Simulation summary

When Ag2Zn3Ga2 in C2/m, No. 12 is calculated with TM, the density of states within about 0.2 eV of the Fermi level is 0.291 states/eV per atom.